First-principles data

## monoclinic ordered PtNi$_{3}$Ge$_{1.5}$Si$_{2.5}$ (space group #6), neutral vacancy on the Ni sublattice (V$_{\mathrm{Ni}}$) (site 5 of 6), supercell of 32 atoms
r²SCAN+rVV10 results
average DOS within approximately ±0.4 eV of the Fermi level: 0.297 states/eV per atom

## orthorhombic Ru5 Ta2 V1 (space group #55)
DFT (PBEsol) results
average DOS within approximately ±0.4 eV of the Fermi level: 0.571 states/eV per atom

## hexagonal B1 Ca1 Ni4 (space group #191), C substitutional on B (C$_{\mathrm{B}}$), sublattice concentration 1/6
hybrid DFT (HSE06) results
average DOS within approximately ±0.4 eV of the Fermi level: 0.399 states/eV per atom

## monoclinic Ag1 Co3 Pt1 Rh1 (space group #8), Cu substitutional on Ag (Cu$_{\mathrm{Ag}}$), sublattice concentration 1/6
DFT (PBEsol) results
average DOS within approximately ±0.4 eV of the Fermi level: 1.165 states/eV per atom
spin polarization near the Fermi level: -56.06 %
total magnetization of the cell: 38.64 Bohr magnetons
largest local magnetic moment (spin contribution): 1.892 Bohr magnetons

## orthorhombic C4 Ta2 Ti1 W1 (space group #65)
hybrid DFT (HSE06) results
average DOS within approximately ±0.4 eV of the Fermi level: 0.265 states/eV per atom

## trigonal Cu2 Ge1 Se3 (space group #157), Si substitutional on Ge (Si$_{\mathrm{Ge}}$), sublattice concentration 1/6
vdW-DF results
average DOS within approximately ±0.4 eV of the Fermi level: 0.439 states/eV per atom

## BaPtGe3 (space group I4mm), Bi substituting for Ge (5-fold site), 1 in 15
mBEEF results
average DOS within approximately ±0.4 eV of the Fermi level: 0.328 states/eV per atom

## HfAuAl (space group P-6m2), neutral Au-on-Hf antisite, 36-atom cell
DFT-LDA results
average DOS within approximately ±0.4 eV of the Fermi level: 0.521 states/eV per atom

## tetragonal Cl5 Fr2 O1 W1 (space group #107), S substitutional on O (S$_{\mathrm{O}}$), sublattice concentration 1/4
DFT (PBEsol) results
average DOS within approximately ±0.4 eV of the Fermi level: 0.363 states/eV per atom

## tetragonal Ag1 Au1 Zr2 (space group #99), neutral Zr on the Ag site (Zr$_{\mathrm{Ag}}$), supercell of 32 atoms
HISS results
average DOS within approximately ±0.4 eV of the Fermi level: 0.478 states/eV per atom

## Ti$_{2}$CGe MAX phase (space group #194)
LAK results
average DOS within approximately ±0.4 eV of the Fermi level: 0.392 states/eV per atom

## orthorhombic Co2 Ga1 Ni1 Y4 (space group #25)
HSEsol results
average DOS within approximately ±0.4 eV of the Fermi level: 0.584 states/eV per atom

## hexagonal Al3 Nb2 Rh1 (space group #194)
r²SCAN+D3(BJ)-ATM results
average DOS within approximately ±0.4 eV of the Fermi level: 0.559 states/eV per atom

## monoclinic Lu1 Si1 (space group #11)
hybrid DFT (HSE06) results
average DOS within approximately ±0.4 eV of the Fermi level: 0.371 states/eV per atom
G$_{H}$: 74.72 GPa
isotropic Young's modulus in the Voigt–Reuss–Hill (VRH) scheme: 179.5 GPa
Voigt-Reuss-Hill Poisson ratio ν$_{VRH}$: 0.201
polycrystalline P-wave velocity: 4.881 km s⁻¹
v$_{t}$ (polycrystal): 2.985 km s⁻¹

## triclinic ordered Al$_{0.75}$Ga$_{0.25}$BiS$_{2}$ (space group #2)
DFT (PBEsol) results
remark: doubtful
average DOS within approximately ±0.4 eV of the Fermi level: 0.116 states/eV per atom

## tetragonal Cr1 Ta3 (space group #123), neutral B interstitial (B$_{\mathrm{i}}$), supercell of 32 atoms
MN15-L results
average DOS within approximately ±0.4 eV of the Fermi level: 1.006 states/eV per atom

## tetragonal Ga1 Si1 Te4 (space group #82), Br substitutional on Te (Br$_{\mathrm{Te}}$), sublattice concentration 1/20
hybrid DFT (HSE06) results
average DOS within approximately ±0.4 eV of the Fermi level: 0.525 states/eV per atom

## zeta′-Au$_{5}$Sn
r²SCAN+SOC results
average DOS within approximately ±0.4 eV of the Fermi level: 0.283 states/eV per atom

## monoclinic Cu3 Mg1 Ni2 (space group #12), Co substitutional on Cu (Co$_{\mathrm{Cu}}$), sublattice concentration 1/18
DFT (r2SCAN) results
average DOS within approximately ±0.4 eV of the Fermi level: 0.599 states/eV per atom
spin polarization near the Fermi level: -31.95 %
total magnetization of the cell: 5.452 Bohr magnetons
largest local magnetic moment (spin contribution): 1.666 Bohr magnetons

## monoclinic Ba1 Sr2 Zn1 (space group #12), In substitutional on Zn (In$_{\mathrm{Zn}}$), sublattice concentration 1/8
DFT (PBEsol) results
average DOS within approximately ±0.4 eV of the Fermi level: 1.000 states/eV per atom

## fergusonite-type EuNbO$_{4}$, Hf substitutional on Eu (Hf$_{\mathrm{Eu}}$), sublattice concentration 1/4
DFT (r2SCAN) results
average DOS within approximately ±0.4 eV of the Fermi level: 0.193 states/eV per atom
spin polarization near the Fermi level: 100 %
total magnetization of the cell: 19 Bohr magnetons
largest local magnetic moment (spin contribution): 6.097 Bohr magnetons

## tetragonal Co1 Ge2 Ti1 (space group #129), neutral vacancy on the Ti sublattice (V$_{\mathrm{Ti}}$), supercell of 32 atoms
hybrid DFT (HSE06) results
average DOS within approximately ±0.4 eV of the Fermi level: 0.359 states/eV per atom

## orthorhombic Al3 Ca4 Si1 (space group #25), neutral native Al interstitial (Al$_{\mathrm{i}}$), supercell of 32 atoms
DFT (PBEsol) results
average DOS within approximately ±0.4 eV of the Fermi level: 0.573 states/eV per atom

## trigonal Pt4 S1 Se9 V1 (space group #156), Sb substitutional on Se (Sb$_{\mathrm{Se}}$) (site 8 of 9), sublattice concentration 1/27
r²SCAN+rVV10 results
remark: doubtful: the cells may differ in a second way, such as a distortion that only some of them made, so their differences needn't come from the stated change
average DOS within approximately ±0.4 eV of the Fermi level: 0.285 states/eV per atom
spin polarization near the Fermi level: 36.30 %
total magnetization of the cell: 4.112 Bohr magnetons
largest local magnetic moment (spin contribution): 1.622 Bohr magnetons